ZrGeTe4 (Cmc21), (110) surface, 11.5 Å film / HSE06@PBE / valence band maximum below the vacuum level 5.01 eV
magnesium zinc oxide (MgZnO2) (R-3m), (10-10) face, 3.5 Å thin film / DFT (PBE) / valence band maximum below the vacuum level 5.50 eV
MgSiTe3 (R3m), sheet, 1 layer / DFT-LDA / D(E) averaged from about 0.2 eV below to about 0.2 eV above E_F 0.442 states/eV per atom
Ta6SnPb intermetallic (Pm-3) / DFT (PBE) (remark: doubtful: the average over energy may be far from the value at the Fermi level itself, and can even change the other way) / D(E) averaged from about 0.4 eV below to about 0.4 eV above E_F 0.893 states/eV per atom
Ti, (11-20)-oriented film, thickness ≈ 9 Å / DFT (PBE) / electron work function 3.21 eV
titanium tantalum oxide (TiTaO4) (Cmmm), (010) face, 13.5 Å thin film / DFT (PBEsol) / ⟨d_NN⟩ 1.960 Å / film thickness measured between the outermost atomic centers 12.88 Å / smallest interatomic separation 1.851 Å
NiCu6 intermetallic (C2/m), (100) face, 8.4 Å thin film / DFT (PBE) / D(E) averaged from about 0.2 eV below to about 0.2 eV above E_F 0.443 states/eV per atom
CdZn2S3 (I-4m2), (100) surface, 3.9 Å film / PET-MAD-S 1.6+D3(BJ) (machine-learned potential) / surface energy σ 0.55 J/m^2